{"compound": "Ga-for-W substitution in amorphous W50Si20N30", "system": "mean over sites", "method": "r2SCAN", "remark": "not checked against measurements; a learned potential made the glass; only 2 sites gave a value; sites were chosen for an easy hop of the host's atom", "barrier to jump into a neighbouring W vacancy [eV]": 0.62}
{"compound": "Si-for-W substitution in amorphous W50Si20N30", "system": "mean over sites", "method": "RPBE on r2SCAN geometries", "remark": "not checked against measurements; a learned potential made the glass; some hops don't start from their lowest state; sites were chosen for an easy hop of the host's atom", "barrier to jump into a neighbouring W vacancy [eV]": 0.62}